We ran RPBE//rev-vdW-DF2 on H loss from cyclo[CH2CH2CH2CH2CH2CH2]* to the surface, giving cyclo[CH2CH2CH2CH2CH2CH]* + H*, on Mo(321) (remark: not checked against measurements) and found that its reaction energy E_rxn, non-interacting separate adsorbates is -0.73 eV. When the dissociation of adsorbed CO2 into adsorbed CO and O on Ru(0001) is calculated with r2SCAN+rVV10//rev-vdW-DF2 (remark: not checked against measurements), the reaction energy E_rxn, non-interacting separate adsorbates is -1.45 eV.